At the DFT (r2SCAN) level, Mg3CuAu2 (space group Cmmm, #65) shows a formation energy per atom of -0.42 eV per atom. At the DFT (r2SCAN) level, Hf6SnC (space group R-3, #148) shows a formation energy per atom of -0.37 eV per atom.